Simulation summary

| Formula | Symmetry | Case | Functional | Calculated band-gap energy [eV] |
|---|---|---|---|---|
| GeSn5N8 | Pm, No. 6 | - | PBEsol | 0.27 |
| NbOTe | Pmn21 | - | PBEsol | 0.00 |
| cadmium dolomite (MgCdC2O6) | - | - | HSE06@PBE | 5.35 |
| Ga6AlAs6Sb | Cm, No. 8 | at p = 2 GPa | PBEsol | 0.47 |